| Formula | Space group | Method | Formation energy from the elements [eV per atom] |
|---|---|---|---|
| Sr3SbO6 | R-3 | DFT (r2SCAN) | -2.4 |
| As1 Ca1 Rh6 Sb3 | P-6m2 | DFT (r2SCAN) | -0.6 |
| Cl4 I3 Nb3 Se1 | P3m1 | r2SCAN+rVV10 | -1.2 |
| Al1 Cr1 Cu1 | P4/nmm | DFT (r2SCAN) | -0.1 |